Simulation summary

formula & symmetry & system & functional & remark & result \\
\hline
Co & P63/mmc & cleavage through a sheet of Mg on Co sites in the (0001) plane, 4.78 Mg per nm² or 1 per 4 primitive cells of the plane, neutral cell, cut between atomic planes 1.98 Å apart & r2SCAN on rescaled PBEsol geometries & not checked against measurements & change in the rigid work of separation per Mg atom (from the pure crystal's) -0.65 eV; peak traction (in rigid separation, estimated at PBEsol's peak opening) 30.7 GPa; relative change in the peak traction (from the pure crystal's, estimated at PBEsol's peak opening) -11.5 % \\
Al & Fm$\bar{3}$m, No. 225 & cleavage fracture on a (111) plane decorated with Mg_Al substitutional defects, 3.63 Mg per nm² or 1 per 4 primitive cells of the plane, neutral cell, cut between atomic planes 2.30 Å apart & r2SCAN meta-GGA & not checked against measurements & change in the rigid work of separation per Mg atom (from the pure crystal's) -0.24 eV; peak traction (in rigid separation) 12.4 GPa; relative change in the peak traction (from the pure crystal's) -8.7 % \\